wide sample 9 of the contact of amorphous Ti0.50Si0.50 on silicon with Si replaced by In at plane 4, site 8 (4 Si neighbours)
functional: a tunnelling model on r2SCAN (VASP, relaxed, force limit: 0.01, spin orbit: False)
log10 of the contact resistivity in Ω cm²: -9.22